{"compound": "reaction Ru(Me-amd)2* + O* → Ru(Me-amd)* + CH3NC(CH3)(O)NCH3* on Ru(10-15)", "system": "Me-amd: N,N'-dimethylacetamidinate", "method": "optB88-vdW//rev-vdW-DF2", "remark": "the same calculation in rev-vdW-DF2 missed its lab check; the saddle is only one stage's, and another may be higher; the barrier may be too low, as DFT didn't follow the whole path; the barrier may be far too high, as the path may not begin at the reactant's lowest pose; DFT didn't follow the whole path", "barrier height from the separately adsorbed reactants [eV]": 2.12}
{"compound": "MoO2I2* + Al* → MoO2I* + AlI* on Mo(110)", "method": "optB88-vdW//rev-vdW-DF2", "remark": "the same calculation in rev-vdW-DF2 missed its lab check", "barrier height from the separately adsorbed reactants [eV]": 0.71}